DFT results

Task: estimate the PBEsol result for TiNbV (space group P4/nmm) (remark: without LO-TO splitting).
Answer: highest-frequency Γ mode without LO–TO splitting 261 cm⁻¹

Q: What does PBEsol give for tetragonal AlFe2Si (space group P4/mmm) (remark: without LO-TO splitting)?
A: The highest-frequency Γ mode without LO–TO splitting is 383 cm⁻¹.